crystal  space group  case  method  remark  result
BaIO6Pt  P312  -  r²SCAN  -  magnetic moment per atom 0.0 Bohr magnetons per atom
PrOsPO  P4/nmm  -  r²SCAN  -  Vzz(Os) 21.9 ×10²¹ V/m²; Os quadrupolar asymmetry parameter ηQ 0.00; absolute value of the nuclear quadrupole coupling constant of osmium 455 MHz; highest ν_NQR(Os) 228 MHz
AsMn3  I4/mmm  -  r²SCAN  -  energy above hull (E_hull) 122 meV/atom; energy of cohesion 3.29 eV atom⁻¹; density of states at the Fermi level 0.53 per eV per atom; Sommerfeld parameter γ from the bare DOS at EF 5.00 mJ/(mol K²); density 7.09 g/cm³
La4CoC  P2/m  -  r²SCAN+rVV10  -  density of states at the Fermi level 0.54 per eV per atom; Sommerfeld parameter γ from the bare DOS at EF 7.62 mJ/(mol K²)
half-Heusler FeTeTi  -  electrons  HSE06 + spin-orbit coupling  -  Seebeck coefficient S at T = 300 K and doping concentration 1e+18 cm⁻³ -808 uV/K; Seebeck coefficient S at T = 300 K and doping concentration 1e+19 cm⁻³ -610 uV/K; Seebeck coefficient S at T = 300 K and doping concentration 1e+20 cm⁻³ -414 uV/K; Seebeck coefficient S at T = 300 K and doping concentration 1e+21 cm⁻³ -228 uV/K
K2Li2S4U  C2/m  -  r²SCAN  -  calculated minimum direct band gap 0.93 eV
Au2PdZn  P4/mmm  -  r²SCAN  -  Vzz(Au) -13.6 ×10²¹ V/m²; Au quadrupolar asymmetry parameter ηQ 0.53
Ba2AgSi3  Fddd  -  r²SCAN + spin-orbit coupling  The undoped crystal's own electrons and holes change the coefficient by 10 μV/K or more up to 10¹⁹ per cm³ at 300 K, up to 10²⁰ at 600 K and up to 10²¹ at 900 K, and the second set's often at heavier doping and lower temperature too. Those values, of which some even have their sign reversed, hang on the gap, and on giving electrons and holes the same relaxation time. r2SCAN usually makes a gap too narrow  thermoelectric power of the undoped crystal parallel to the c axis at 900 K 25 uV/K